Computed values

step IrCl(CO)3* + Si* → Ir(CO)3* + SiCl* on Ir(111) with a preadsorbed Si coverage of 7.8 nm⁻², 1.03 nm² cell / optB88-vdW//rev-vdW-DF2 (remark: the same calculation in rev-vdW-DF2 missed its lab check on clean surfaces' barriers; the barrier may be far too high, as the path may not begin at the reactant's lowest pose; only an estimate, as no saddle converged) / ΔEa,app (covered − clean), with gas-phase reference states: 2.32 eV